WMoSe4 [P-6m2, #187], rhenium-for-molybdenum substitution, 1 in 4 | DFT (PBE) (remark: doubtful: it includes the strain energy of another functional's geometry) | substitutional energy 1.89 eV
Fe2PtPd (110) surface [Pmmm, #47], 6.5 Å film | DFT (PBEsol) | workfunction 5.01 eV
BaSrO2 (110) surface [P4/mmm, #123], 5.4 Å film | rigid-ion Morse (force field) | surface energy per unit area 0.55 J/m2
iridium dioxide (110) surface [P42/mnm, #136], 16.0 Å film | SevenNet-0 (machine-learned potential) | surface energy per unit area 0.94 J/m2
Cs4TiGeCl12 [R-3m, #166] | hybrid DFT (HSE06) | calculated largest spacing between adjacent energy levels near the Fermi level 3.672 eV | calculated gap between the highest occupied and lowest unoccupied levels 3.672 eV
rutile magnesium difluoride, indium-for-magnesium substitution, 1 in 8 | PBEsol+D3 | calculated largest spacing between adjacent energy levels near the Fermi level 4.177 eV | calculated gap between the highest occupied and lowest unoccupied levels 0.000 eV; vs measured: undoped MgF2 (P42/mnm): band gap 12.0 eV
2H-zinc(II) selenide (10-10) surface, 13.8 Å film | rev-vdW-DF2 | electron affinity χ 4.19 eV; vs measured: ZnSe (F-43m): electron affinity 4.09 eV (300 K)
MgB2TiO6 [R-3, #148], silver-for-magnesium substitution, 1 in 4 | DFT (PBE) | a-axis length 4.721 Å | length of lattice vector c 14.92 Å | average bond length at the dopant site (6 nearest neighbors) 2.281 Å | ΔV_atom/V_atom 2.637 %
InAlN2 [Cm, #8], silicon-for-nitrogen substitution (site 2 of 6), 1 in 18 | hybrid DFT (HSE06) | calculated largest spacing between adjacent energy levels near the Fermi level 0.540 eV | calculated gap between the highest occupied and lowest unoccupied levels 0.349 eV | total spin moment m_s of the cell 1 Bohr magnetons | highest spin magnetic moment among all atomic sites 0.203 Bohr magnetons; vs measured: Al0.5In0.5N (alloy, wurtzite, P63mc): optical gap 2.56 eV (film, sputtered on sapphire, degenerate n-type 10^20-10^21 cm-3, Burstein-Moss shifted)
HfTiSi4 (001) surface [P2/c, #13], 4.2 Å film | PET-OMAD-S (machine-learned potential) | surface energy per unit area 2.14 J/m2
HfTa3C4 [Pm-3m], neutral Hf-on-Ta antisite, 32-atom cell, from the pure elements | PET-OMat-S (machine-learned potential) | ΔE_f -0.89 eV
PdAg2 [Immm, #71] | revPBE | D(E_F) 0.298 states/eV per atom | average Fermi velocity 10.10 10⁵ m/s
Sb2BiBrI2 (100) surface [P21, #4], 8.7 Å film | DFT (r2SCAN) | surface energy per unit area 0.02 J/m2
Li8In4AlGaAs2 [C2/m, #12] | MACE-MPA-0 (machine-learned potential) | maximum zone-centre vibrational frequency of the computational cell 349.5 cm⁻¹
In3Ga2Sb5 [R3m], Cd substituting for In (site 3 of 3), 11.1% Cd | DFT (PBEsol) | a-axis length 4.480 Å | length of lattice vector c 55.36 Å | average bond length at the dopant site (4 nearest neighbors) 2.758 Å | ΔV_atom/V_atom -0.474 %
B1 zirconium mononitride (110) surface, 8.0 Å film | SevenNet-0 (machine-learned potential) | surface energy per unit area 2.12 J/m2
BaAl4 (100) surface [I4/mmm, #139], 9.0 Å film | DFT (r2SCAN) | workfunction 3.46 eV
hafnium mononitride (10-10) surface [P63/mmc, #194], 8.1 Å film | DFT (PBEsol) | surface energy per unit area 2.42 J/m2
Nb5CN4 (001) surface [I4/m, #87], 6.6 Å film | DFT (PBE) | calculated energy gap 0.00 eV
PbCdS2 (10-10) surface [R-3m, #166], 5.8 Å film | PBE+D3(BJ) | electron affinity χ 3.89 eV
TaNbVN3 [P-6], S substituting for N, 5.56% S | DFT (PBEsol) | near-Fermi-level density of states (DOS, window half-width ≈ 0.4 eV) 0.280 states/eV per atom
ZrSc2Ru3P3 [Amm2, #38] | MACE-MPA-0 (machine-learned potential) | bulk modulus 203 GPa
zirconium(IV) sulfide (001) surface [P21/c, #14], 9.3 Å film | DFT (PBEsol) | calculated smallest valence-to-conduction band gap at the same k-point 1.199 eV
K2MgCl4 (100) surface [I4/mmm, #139], 9.8 Å film | HSE06@PBE | calculated smallest valence-to-conduction band gap at the same k-point 6.246 eV
Hf2ZrNbO8 [Amm2], neutral Zr-on-Hf antisite, 24-atom cell | DFT (PBEsol) (remark: doubtful) | near-Fermi-level density of states (DOS, window half-width ≈ 0.4 eV) 0.304 states/eV per atom
PtTe (11-20) surface [R-3m, #166], 7.9 Å film | DFT (PBE) | surface energy per unit area 0.73 J/m2
disilicon dinitride oxide (010) surface [Cmc21, #36], 8.3 Å film | DFT (LDA) | electron affinity χ 3.99 eV
Cd2AsCl [R3m, #160] | DFT (PBEsol) | volume per atom 28.6 Å^3/atom
W2Mo3S3Se7 [Cm, #8], free-standing 2D crystal, 1 layer | r2SCAN+D3(BJ) (remark: doubtful) | electron affinity χ 4.02 eV
PdPb2 [I4/mcm], Ni substituting for Pd, 1 in 8 | DFT (r2SCAN) | near-Fermi-level density of states (DOS, window half-width ≈ 0.4 eV) 0.490 states/eV per atom
MgPb [Pmma], (100) surface, 8.0 Å film | PBE+D3(BJ) | workfunction 3.79 eV
PtSeTe [P3m1, #156] | PBE+D3(BJ) | a-axis length 3.923 Å | length of lattice vector c 4.900 Å